DFT results

Calculations on hexagonal tin(II) telluride (#194) with r2SCAN+rVV10 yield a heat of formation of -0.25 eV per atom. In the lab, SnTe (cubic, Fm-3m) shows a formation enthalpy of -61.1 kJ/mol.

Calculations on Li2V8Au3H7 (I-4m2) with r2SCAN meta-GGA yield a cell volume per atom of 10.4 A^3/atom.

With r2SCAN+U, we obtain for orthorhombic LiGaF4 (#65) a calculated band gap of 6.62 eV.

With r2SCAN meta-GGA, we obtain for monoclinic gallium(III) telluride (#9) (remark: without LO-TO splitting) a highest optical phonon frequency at Γ of 232 cm⁻¹.

With perturbation theory (r2SCAN), we obtain for tetragonal inverse spinel magnesium orthostannate (temperature: 300, bands: hse06, carriers: electrons, doping: 19) an ε_inf specified in the AMSET settings of 3.3.

With r2SCAN meta-GGA, we obtain for orthorhombic NaLa(CO3)2 (#26) a cell volume per atom of 12.5 A^3/atom.

With r2SCAN meta-GGA, we obtain for α-Al4SiC4 a mass per unit volume of 3.03 g/cm^3, an energy relative to competing phases of 149 meV atom⁻¹ and an E_coh of 5.59 eV per atom. In experiments on it, the density is 3.03 g/cm³ (hexagonal).

With r2SCAN+rVV10, we obtain for tetragonal Na4RhH4 (#87) a cell volume per atom of 13.3 A^3/atom.

Calculations on Cs2TeSe2 (Cmc21) with r2SCAN+rVV10 yield a net magnetization of 0.00 μB/atom.

With r2SCAN meta-GGA, we obtain for Be3ZnPo4 (I-42m) an electronic dielectric constant of 8.99, a frequency of the lowest Γ-point optical mode of 59 cm⁻¹, a maximum zone-center phonon frequency with LO-TO splitting of 469 cm⁻¹ and a polar coupling factor 1/ε(∞) − 1/ε(0) of 0.0196.

With r2SCAN+D4, we obtain for orthorhombic Zn2Ge2As3P (#42) a cell volume per atom of 21.6 A^3/atom.

Calculations on tetragonal CsIn2Bi2 (#139) with r2SCAN+rVV10 yield a cell volume per atom of 38.0 A^3/atom.

Calculations on rhombohedral KBaI3 (#161) with self-consistent phonons (a learned potential corrected by PBEsol, on DFT's structure as the potential relaxed it when warm) yield a V(300 K) from SCPH with a PBEsol-corrected MLIP of 51.48 A^3/atom and an anharmonicity measure σ^A at 300 K (SCPH, structure relaxed with a PBEsol-corrected MLIP) of 0.43.

Calculations on orthorhombic RbSrCl3 (#62) with r2SCAN, of the electrons alone yield an optical anisotropy Δn of 0.007 and a refractive index of 1.568.

With r2SCAN+rVV10, we obtain for orthorhombic PbBiOF3 (#25) a net magnetization of 0.00 μB/atom.

With r2SCAN+rVV10, we obtain for orthorhombic K2PdAs (#63) a largest atom-resolved magnetic moment of 0.16 Bohr magnetons, a volume magnetization μ0M of 0.06 T, an unsigned degree of spin polarisation at EF of 47 % and an energetic preference for ferromagnetism over the lowest-lying alternative ordering of 16 meV per magnetic atom.

Calculations on CsAgF6 (R-3) with r2SCAN+rVV10 yield a net magnetization of 0.00 μB/atom.

With PBEsol, harmonic, we obtain for tetragonal zirconium nitride (#129) a PBEsol frequency of the lowest zone-center optical mode (imaginary given as negative) of 108 cm⁻¹, a highest Γ-point phonon frequency without LO-TO splitting (PBEsol) of 466 cm⁻¹, a min ωph(q) over cell-doubling q (PBEsol, < 0 if imaginary) of 33 cm⁻¹, a PBEsol frequency of the most unstable phonon mode (negative, or 0 if no mode is unstable) of 0 cm⁻¹, a maximum lattice vibrational frequency at the PBEsol level of 543 cm⁻¹ and a PBEsol mean phonon frequency ⟨ω⟩ of 291 cm⁻¹.

Calculations on monoclinic Tc5ZnGa3Si6 (#5) with r2SCAN, of the electrons alone, at long wavelengths yield a refractive index of 4.656 and an optical anisotropy Δn of 0.413.

With r2SCAN meta-GGA, we obtain for tetragonal CaMg2SbN (#123) a heat of formation of -0.91 eV per atom.

Calculations on LaSbO3 (I4mm) with r2SCAN with independent particles and G0W0's gap, at long wavelengths yield a static birefringence Δn (IPA) of 0.092 and a static refractive index in the independent-particle approximation of 2.11.

Calculations on CsBi2ClF6 (Pnnm) with r2SCAN+rVV10 yield a net magnetization of 0.00 μB/atom.

Calculations on orthorhombic Lu2Ni2Pb (#65) with r2SCAN+rVV10 yield a mass per unit volume of 11.61 g/cm^3, an energy relative to competing phases of 8 meV atom⁻¹, an E_coh of 4.94 eV per atom and a D(EF) of 0.53 per eV per atom.

Calculations on orthorhombic Ag2GeS3 (#36) with r2SCAN meta-GGA yield a mass per unit volume of 4.76 g/cm^3, an energy relative to competing phases of 0 meV atom⁻¹ and an E_coh of 3.38 eV per atom. In the lab, Ag2GeS3 (Cmc21) shows a density of 4.82 g/cm³ (orthorhombic, experimental).

With DFT (PBEsol), we obtain for tetragonal CaMgAu (#139) a net magnetization of 0.00 μB/atom.

With r2SCAN meta-GGA, we obtain for orthorhombic Tc2Ir3Pt (#38) a heat of formation of -0.20 eV per atom.

With r2SCAN meta-GGA, we obtain for tetragonal AgZn2InS4 (#121) a mass per unit volume of 4.56 g/cm^3, an energy relative to competing phases of 18 meV atom⁻¹ and an E_coh of 3.26 eV per atom.

With r2SCAN meta-GGA, we obtain for rhombohedral Cs2NaSbF6 (#160) a heat of formation of -2.69 eV per atom.

Calculations on tetragonal ZnBe2I4Br2 (#122) with r2SCAN+rVV10 yield a net magnetization of 0.00 μB/atom.

With DFT (PBEsol), we obtain for orthorhombic Mg3Pd3GeSb2 (#44) a cell volume per atom of 19.7 A^3/atom.

With r2SCAN+rVV10, we obtain for tetragonal Hg3I (#139) a cell volume per atom of 30.7 A^3/atom.

Calculations on rhombohedral bismuth telluride (#166) with rev-vdW-DF2 yield a mass per unit volume of 7.56 g/cm^3 and an energy relative to competing phases of -46 meV atom⁻¹. Experimentally, Bi2Te3 (R-3m) has a density of 7.815 g/cm³ (tellurobismuthite).